Simulation summary

At the HISS level, interstitial H near the interface of nitrided SiO2 on 4H-SiC(11-20) (2.3 Å into the amorphous SiO2 from interface 1, bonded to 1 N at charge +1, bonded to 1 Si at charge -1) (remark: one site in one model; its depth differs with its charge; the same calculation in HSE06 missed its lab check) shows a (+1/-1) charge transition level above the VBM of 4H-SiC of 3.14 eV.
At the HISS level, Si on C's site near the interface of Al2O3 on 4H-SiC(0001) (5.8 Å into the 4H-SiC from interface 2, the C face, (000-1), of 4H-SiC against Al2O3, at a site bonded to 4 Si) (remark: one site in one model; the same calculation in HSE06 missed its lab check) shows a (+1/0) charge transition level above the VBM of 4H-SiC of 0.47 eV.